With DFT-r2SCAN, we obtain for tetragonal BaIn4Sn2 in P42/mnm, No. 136 an occupation n_5s per Sn atom of 1.5, a normalized first moment of the occupied Sn 5s projected density of states about EF of -7.11 eV, an occupation n_5p per Sn atom of 2.9 and a normalized first moment of the occupied Sn 5p projected density of states about EF of -2.73 eV. With r2SCAN+U+rVV10, we obtain for monoclinic Br5CoCuRb in C2/c, No. 15 an occupation n_4p per Rb atom of 6.0, an occupied Rb 4p band center relative to the valence band maximum of -9.29 eV, an occupation n_3d per Cu atom of 9.5, an occupied Cu 3d band center relative to the valence band maximum of -2.08 eV, an occupation n_3d per Co atom of 7.3 and an occupied Co 3d band center relative to the valence band maximum of -3.33 eV.